Computed values

LAK on r2SCAN geometries gives an O atom (bonded to 3 In and 1 Ga; 3.76 Å from the defect) at an O vacancy (charge 0; the missing O was bonded to 4 In; nearest metals In at 1.6 Å, In at 2.2 Å, In at 2.2 Å, In at 2.6 Å and In at 3.6 Å) in amorphous indium gallium oxide with an atomic In:Ga ratio of 2:1 (remark: such values missed their lab check; a learned potential made the glass; the sign means little, as η is near 1) a C_Q(¹⁷O) of -1.34 MHz.
RPBE//rev-vdW-DF2 gives the reaction Hf(CH3)2Cp2* + H* → Hf(CH3)Cp2* + CH4* on Si-terminated HfSi(210) (axes b < c < a) (remark: the saddle is only one stage's, and another may be higher; DFT didn't follow the whole path) an activation barrier from reactants adsorbed at infinite separation of 1.51 eV.
PBE0-D3(BJ)/SMD//B3LYP-D4 predicts that Si(GeH$_3$)$_3$-GeH$_3$ + NH$_4$⁺/F⁻ (aqueous Si–Ge cleavage, SiGe cluster model) (extra explicit H2O: 3, etchant: 1 mol/L, preassociated, mechanism: associative) (remark: this method missed its lab check; ωB97M-V's barriers for Ge and SiGe are far above those from measured etch rates) has a Gibbs free energy of activation ΔG‡ at 25 °C for the greatest climb from the reactants or any previously reached minimum of 130.3 kJ mol⁻¹ and a log10 k (Eyring, per bond, k in s⁻¹, 25 °C, 1 M preassociated etchant) of -10.0.
r2SCAN+rVV10 gives the reaction Si3H8(g) → Si2H5* + SiH3* (dissociative adsorption; Si2H5 goes to the Ge atom and SiH3 to the Sn atom) at the two atoms of one dimer (bare Ge and bare Sn) on 2×1-reconstructed Ge(001), otherwise H-terminated (cell cross-section 2.56 nm² parallel to the surface) (remark: not checked against measurements; one fragment hasn't reached its own site; other bonds change too) an energy of the product relative to the separated reactants of -0.52 eV.
LAK on r2SCAN geometries gives an In atom (bonded to 5 O; to 6 O without the defect; 2.13 Å from the defect) at an O vacancy with one H 2.6 Å away (charge -1; as H on metal; the missing O was bonded to 2 In and 2 Zn; the metals nearest to the vacant site are Zn at 1.6 Å, In at 1.9 Å, In at 2.1 Å, Zn at 2.5 Å and Zn at 3.5 Å) in amorphous 2:1:1 indium-gallium-zinc oxide (remark: such values missed their lab check, which had only other elements; a learned potential made the glass; metals trap two of the electrons, and in HSE06 such forms are almost never as stable as charge +1) a ¹¹⁵In quadrupolar coupling constant C_Q of -130 MHz.
r2SCAN on r2SCAN+rVV10 geometries predicts that a surface Hf atom (bonded to 6 O, and to N of the adsorbate; 0.9 Å below the adsorbate-free surface's top heavy atom; one of 3 alike) beside the adsorbed product of the step Ta(NMe2)5 → Ta(NMe2)4* + NMe2* on bare monoclinic-phase HfO$_2$ (-111) substrate (surface coverage 0.76 nm⁻²) (remark: the product may have lower forms) has a Bader effective charge of hafnium in the ground state of 2.61 e, a final-state partial charge on Hf from Bader analysis, including the charge of the core hole of 2.73 e and a difference between the highest and lowest initial-state Hf 4f7/2 shifts of like atoms of 0.28 eV.
r2SCAN+rVV10 with HSE06 band edges predicts that Be at the Cd position in cubic CdTe (chemical potentials referenced to the elemental phases) (remark: not checked against measurements) has an energy of defect formation with the Fermi level at the gap centre of 0.44 eV and a lowest-formation-energy charge state at midgap of 0.00 e.
r2SCAN gives an O atom (bonded to 1 Ga and 3 Zn; 2.49 Å from the defect) (the higher in coupling of 2 such) at an O vacancy holding one H (charge +1; as H on metal; the missing O was bonded to 5 Zn; nearest metals Zn at 1.9 Å, Zn at 2.3 Å, Zn at 2.3 Å, Zn at 2.4 Å and Zn at 2.7 Å) in amorphous gallium zinc oxide with an atomic Ga:Zn ratio of 1:5 (remark: such values missed their lab check; a learned potential made the glass) a C_Q(¹⁷O) of -3.05 MHz and an asymmetry parameter η of the electric field gradient tensor of 0.20.
HSE06 ΔSCF predicts that an O atom (bonded to 2 Si at 1.68 to 1.69 Å and 1 Hf at 2.72 Å; 4.3 Å from the defect's centre; 0.4 Å into the amorphous HfO2 from the interface) at a Si dangling bond (backed by three Si) with N in place of the Si (charge 0; 1.0 Å into the Si from the interface) in a stack of HfO$_2$/Si(001) interface (remark: atoms' shifts narrowly missed their lab check; one small model of the interface) has an O 1s binding energy shift relative to the average inside the defect-free amorphous HfO$_2$ of 1.33 eV.
r2SCAN+rVV10 predicts that HfO$_2$:(Ba,W) in the polar Pca2₁ phase, on 3.12% and 3.12% of cation sites respectively (zero pressure, one Hf$_{30}$BaWO$_{64}$ SQS) has a volume per cation of 33.61 Å^3 and a mean polar displacement of the anions from their fluorite sites of 0.283 Å.
rev-vdW-DF2 gives a bilayer of GaSe-type Ga2SSe (Se-Ga-Ga-S from the bottom) on PtSe2 in AbC AbbA stacking (sites lettered from the bottom, anions in capitals, strained to a common lattice) (remark: not checked against measurements; sensitive to the choice of valence shells) an interlayer distance between facing atomic planes of 3.036 Å.
CCSD(T)//ωB97X-D3(BJ) predicts that gaseous RhCp(N2) (name: (cyclopentadienyl)(dinitrogen)rhodium) (remark: not checked against measurements; a ground state's spin is unsure) has an IE_v of 6.66 eV, an adiabatic IP of 6.41 eV, a vertical electron affinity (VEA) of 0.96 eV and an EA (adiabatic) of 1.28 eV.